DFT-r2SCAN run on Fr2GeAs2 in Ibam finished: CBM effective mass = 0.17 m0
r2SCAN+rVV10 run on Sb2STe2 in No. 6 (remark: doubtful: the gap is so narrow that the bands may be inverted) finished: CBM effective mass = 0.14 m0
DFT-r2SCAN run on LiAgIn4Se6I2 in No. 1 finished: CBM effective mass = 0.20 m0
HISS+SOC run on In3GaSb3As in No. 6 finished: CBM effective mass = 0.05 m0
DFT-r2SCAN run on FrNa2P in No. 59 finished: CBM effective mass = 0.12 m0
DFT-r2SCAN run on Mg2Al3GaGe2N8 in Cm finished: CBM effective mass = 0.23 m0
r2SCAN+D3(BJ) run on CuAsO2 in No. 2, free-standing 2D crystal, 3 ML finished: CBM effective mass = 1.43 m0
DFT (LDA) run on Cs2ScCoBr6 in No. 164 finished: CBM effective mass = 0.67 m0